DFT results

rhombohedral Ga<sub>2</sub>Al<sub>5</sub>As<sub>4</sub>Sb<sub>3</sub> [R3m]
functional: HSE06
calculated band gap: 0.54 eV

rhombohedral yttrium scandium aluminum oxide (YSc<sub>2</sub>AlO<sub>6</sub>) [R3]
functional: WC
calculated band gap: 4.22 eV

trigonal Al<sub>3</sub>B<sub>3</sub>As<sub>4</sub>Sb<sub>2</sub> [P3m1], (0001) plane strained biaxially by -0.75%
functional: SG4
calculated band gap: 0.00 eV

tetragonal Ba<sub>2</sub>HfS<sub>2</sub>Se<sub>2</sub> [I4/mmm], (001) plane strained biaxially by +2.4%
functional: rVV10+SOC
calculated band gap: 0.66 eV

tetragonal iron cobalt germanide (FeCo<sub>2</sub>Ge) [P4/mmm]
functional: PBEsol+DMFT
calculated band gap: 0.00 eV

rhombohedral Ga<sub>3</sub>AlP<sub>2</sub>Sb<sub>2</sub> [R3m]
functional: r2SCAN
calculated band gap: 0.00 eV

orthorhombic ordered Sc<sub>0.5</sub>Al<sub>0.5</sub>N [Pmc2<sub>1</sub>], uniaxially strained by +0.75% along [010]
functional: HSE06
calculated band gap: 2.77 eV

rhombohedral yttrium cobalt hydride (YCoH<sub>6</sub>) [R-3m]
functional: GAM
calculated band gap: 1.24 eV